Simulation summary

[r2SCAN] Sn3SiGe2O12 [P2, No. 3] (remark: doubtful: the cell and its end members may not have kept one structure): energy of mixing from SnSiO4 and SnGeO4 in the P2 structure = 3.414 meV/atom
[PBE] Sn3Si2GeO12 [P1, No. 1]: energy of mixing from SnSiO4 and SnGeO4 in the P2 structure = 2.918 meV/atom